Calculated properties

Antimony substituting for silicon (Sb$_\text{Si}$) (site 2 of 2) in ordered Sn$_{0.25}$Si$_{0.25}$Ge$_{0.5}$ [R3m, No. 160] (1 in every 8 substituted) was studied in r2SCAN meta-GGA (remark: doubtful: it includes the strain energy of another functional's geometry), where its substitution energy E$_{sub}$ equals 0.49 eV.

Within r2SCAN meta-GGA, arsenic substituting for antimony (As$_\text{Sb}$) in AgRbCsSbCl$_{6}$ [F$\bar{4}$3m, No. 216] (1 in every 4 substituted) is found to have a substitution energy E$_{sub}$ of 0.94 eV.

Within SevenNet-0 (machine-learned potential), boron substituting for oxygen (B$_\text{O}$) in NbO [Pm$\bar{3}$m, No. 221] (1 in every 12 substituted) is found to have a substitution energy E$_{sub}$ of 6.00 eV.

Sulfur substituting for selenium (S$_\text{Se}$) in 2H-WSe$_{2}$ (1 in every 16 substituted) was studied in optB88-vdW (remark: doubtful: it includes the strain energy of another functional's geometry), where its substitution energy E$_{sub}$ equals -0.82 eV.

Silicon substituting for arsenic (Si$_\text{As}$) (site 2 of 4) in Al$_{5}$GaAs$_{6}$ [Pmm2, No. 25] (1 in every 12 substituted) was studied in r2SCAN meta-GGA (remark: doubtful: it includes the strain energy of another functional's geometry), where its substitution energy E$_{sub}$ equals 2.17 eV.

S substituting for Te in WMoSe2Te2 [P-6m2] (1 in 8) was studied in MACE-MPA-0 (machine-learned potential) (remark: doubtful: it includes the strain energy of another functional's geometry), where its substitution energy E$_{sub}$ equals -0.90 eV.

P substituting for N (next to 2 Nb and 4 Ta) in TaNbN2 [Pmm2] (1 in 16) was studied in DFT (PBE) (remark: doubtful: it includes the strain energy of another functional's geometry), where its substitution energy E$_{sub}$ equals 2.68 eV.

Within DFT (PBE), yttrium substituting for zirconium (Y$_\text{Zr}$) in ordered Hf$_{0.5}$Zr$_{0.5}$O$_{2}$ [I4$_{1}$/a, No. 88] (1 in every 4 substituted) (remark: doubtful: it includes the strain energy of another functional's geometry) is found to have a substitution energy E$_{sub}$ of 2.06 eV.